Simulation summary

1. AuTlSb in Pna21: r²SCAN+SOC DOS within ~0.4 eV of EF 0.278 states/eV per atom
2. Fr2NiF4 in I4/mmm: hybrid DFT (HSE06) E_f -2.5 eV atom⁻¹
3. tetragonal Nb6ON5 in I4/mmm: PBEsol+DMFT max. long-lived d moment (PM state) 0.135 μB, largest instantaneous d-shell magnetic moment 1.621 μB, ratio of the quasiparticle effective mass to the band mass 1.104
4. tetragonal Au8Sn in I4/mmm: PET-OMat-S (machine-learned potential) incompressibility 116 GPa
5. orthorhombic La2Cu2O5 in Pbam, (010) slab, 20.8 Å film: DFT (r2SCAN) surface formation energy 0.7 J m-2
6. monoclinic HgZn2Te3 in C2, neutral Hg antisite on the Te site (4-fold site), 24-atom cell: DFT (r2SCAN) avg. 1NN radial relaxation around the defect (+ outward, − inward) 0.409 Å, largest host-atom relaxation distance 0.842 Å
7. tetragonal CaZn2Al2 in P4/nmm, (110) slab, 8.3 Å film: DFT-LDA (remark: doubtful) DOS within ~0.2 eV of EF 0.475 states/eV per atom
8. YSc4In3N8 in Pm: DFT (PBEsol) calculated largest gap near EF 1.145 eV, calculated highest occupied to lowest unoccupied eigenvalue gap 1.145 eV